Within HSE06, a Ga dangling bond (backed by two As and one O) near the interface of Al2O3 on cation-terminated In0.5Ga0.5As(001) (0.5 Å into the In0.5Ga0.5As from interface 2, the lower cation-terminated (001) face of In0.5Ga0.5As against Al2O3, total charge 0, reaction: Ga• + H2S → Ga-SH + H) (remark: one path at one site in one model; the dangling bond's spin starts on another atom; the released atom ends up bonded, not free; not checked against measurements) is found to have a ΔE$_{IS}$ vs. DB⁰ + H$_2$S(g) of 0.05 eV, a TS energy referenced to the separated reactants, neutral dangling bond and gas-phase H$_2$S of 1.06 eV and a final-state energy on the reaction path, measured from the unreacted neutral dangling bond and isolated H$_2$S of 1.01 eV.